First-principles data

Mn₂O₄Zr (P4₁22, No. 91) was studied in r²SCAN+U, where its formation energy equals -2.75 eV/atom.